Calculated properties

Sr3Sc2O7 (space group I4/mmm), +0.75% biaxial strain in the (001) plane by r²SCAN => strain perpendicular to the (001) plane -0.422 %
CrCo$_{7}$ (space group P4/mmm), biaxial ε$_{∥}$ = -1.5%, (001) plane by PBEsol (remark: doubtful) => strain perpendicular to the (001) plane 1.678 %
ScTa$_{2}$Ga$_{4}$ (space group I4/mmm), biaxial ε$_{∥}$ = -0.75%, (001) plane by r²SCAN => strain perpendicular to the (001) plane 0.406 %
Ni$_{5}$GaSe$_{2}$ (space group I4/mmm), biaxial ε$_{∥}$ = -1%, (001) plane by r2SCAN+rVV10 => strain perpendicular to the (001) plane 1.019 %